First-principles data

r2SCAN molecular dynamics predicts that one impact of a neutral 25 eV Ar atom on reconstructed F-terminated a-Al2O3 surface (incident along the normal, on a line that passes 0.41 Å from Al 1.6 Å below the top and 1.94 Å from O 0.8 Å below the top, slab at 0 K) (remark: one trajectory, not a mean; a learned potential made the glass) has a final Ek(remaining atoms) at t = 261 fs of 7.69 eV, a final potential energy gain after 261 fs of 7.99 eV and an energy dissipated by the damping representing the surrounding solid by the end of the 261 fs run of 8.04 eV. r2SCAN molecular dynamics gives one impact of a neutral 25 eV Ar atom on initially bare TiN(100), after adding 8.4 Cl per nm² (incident along the normal, on a line that passes 1.36 Å from Cl 2.2 Å above the top and 1.01 Å from N 0.3 Å below the top, slab at 0 K) (remark: one trajectory, not a mean) a final Ek(remaining atoms) at t = 257 fs of 7.24 eV, a final potential energy gain after 257 fs of 9.25 eV and an energy dissipated by the damping representing the surrounding solid by the end of the 257 fs run of 6.16 eV.